Formula, Space group, Functional, Net magnetic moment [μB/atom]
LiRhSiO4, Imma, r²SCAN, 0.00
α-germanium monotelluride, No. 160, GGA-PBE, 0.00
KFe₂O₄ (potassium iron oxide), No. 148, r²SCAN, 0.13
Mn₂FeGe (manganese iron germanide), No. 63, r²SCAN, 2.13